Simulation summary

With SOGGA11, we obtain for TiRu2Ni2Al3 (#38) a formation energy per atom of -0.69 eV per atom.
Calculations on ScInAlN3 (#15) with TPSS (remark: doubtful: it includes the strain energy of another functional's geometry) yield a formation energy per atom of -0.91 eV per atom.
Calculations on Pt3TiTeSe7 (#8) with HSE06+D3(BJ) (remark: doubtful: it includes the strain energy of another functional's geometry) yield a formation energy per atom of -0.58 eV per atom.
Calculations on CuAgO2 (I4122) with r²SCAN yield a formation energy per atom of -0.43 eV per atom.
With HSE06+D3(BJ), we obtain for InGaSe3 (#11) (remark: doubtful: it includes the strain energy of another functional's geometry) a formation energy per atom of -0.53 eV per atom.
With optPBE-vdW, we obtain for Cd2GeAs4 (Pnma) (remark: doubtful: it includes the strain energy of another functional's geometry) a formation energy per atom of -0.06 eV per atom.
Calculations on ThAsS (#129) with HSE (remark: doubtful: it includes the strain energy of another functional's geometry) yield a formation energy per atom of -1.72 eV per atom.
With HSE, we obtain for Ag2Cu3Al2 (#156) a formation energy per atom of -0.02 eV per atom.
With rev-vdW-DF2, we obtain for La2PdAl2 (#12) (remark: doubtful: it includes the strain energy of another functional's geometry) a formation energy per atom of -0.60 eV per atom.
Calculations on TaW2B6 (#166) with MS-PBEl yield a formation energy per atom of -0.23 eV per atom.
With SevenNet-0 (machine-learned potential), we obtain for TiNb2WCo2 (#107) a formation energy per atom of -0.17 eV per atom.
With GGA-PBEsol, we obtain for Hf3ZrNi4Ge4 (Pm) a formation energy per atom of -0.83 eV per atom.
With MS-PBEl, we obtain for LaY5Sb6 (#12) (remark: doubtful: it includes the strain energy of another functional's geometry) a formation energy per atom of -1.23 eV per atom.
Calculations on Sr2AlInBi4 (#51) with GGA-PBEsol yield a formation energy per atom of -0.41 eV per atom.
With r²SCAN-L, we obtain for Pd6Au4MgAl (#38) (remark: doubtful: it includes the strain energy of another functional's geometry) a formation energy per atom of -0.39 eV per atom.
Calculations on HfZr2ZnP (Cmc21) with GGA-PBEsol yield a formation energy per atom of -0.68 eV per atom.
With r²SCAN, we obtain for Mo2InGaO8 (#5) a formation energy per atom of -1.95 eV per atom.
Calculations on LaFeAl4 (#51) with DFT-LDA (remark: doubtful: it includes the strain energy of another functional's geometry) yield a formation energy per atom of -0.47 eV per atom.
Calculations on V3C (Pmmn) with DFT-LDA (remark: doubtful: it includes the strain energy of another functional's geometry) yield a formation energy per atom of -0.31 eV per atom.
With optPBE-vdW, we obtain for a freestanding sheet of Bi2Sb4S4Te5 (#8) (1 layer) (remark: doubtful: it includes the strain energy of another functional's geometry) a formation energy per atom of -0.19 eV per atom.
Calculations on Sr3PdP4 (#71) with GGA-PBEsol yield a formation energy per atom of -0.97 eV per atom.
Calculations on Ti2ZrMoSe8 (C2/m) with vdW-DF-C09 (remark: doubtful: it includes the strain energy of another functional's geometry) yield a formation energy per atom of -1.04 eV per atom.
With DFT-LDA, we obtain for Mg3Pd (P63/mmc) (remark: doubtful: it includes the strain energy of another functional's geometry) a formation energy per atom of -0.41 eV per atom.
Calculations on Ca4AgAu3Pb8 (#121) with HSE (remark: doubtful: it includes the strain energy of another functional's geometry) yield a formation energy per atom of -0.38 eV per atom.
Calculations on Cd3Hg2SeS4 (#44) with PET-MAD-S 1.6 (machine-learned potential) yield a formation energy per atom of -0.57 eV per atom.
Calculations on Mo2BC (#63) with HSE (remark: doubtful: it includes the strain energy of another functional's geometry) yield a formation energy per atom of -0.29 eV per atom.
Calculations on YO2 (#12) with DFT-LDA (remark: doubtful: it includes the strain energy of another functional's geometry) yield a formation energy per atom of -3.38 eV per atom.
Calculations on VMoNi8 (#83) with GGA-PBEsol yield a formation energy per atom of -0.15 eV per atom.
Calculations on ordered Hf0.25Zr0.75S2 (#10) with MACE-MPA-0+D3(BJ) (machine-learned potential) yield a formation energy per atom of -1.65 eV per atom.
With GGA-PBEsol, we obtain for La2Cu4As3P (Amm2) a formation energy per atom of -0.71 eV per atom.
With GGA-PBEsol, we obtain for AgAlO2 (#122) a formation energy per atom of -1.92 eV per atom.
With HSE, we obtain for YbPtGe (Pnma) (remark: doubtful: it includes the strain energy of another functional's geometry) a formation energy per atom of -0.96 eV per atom.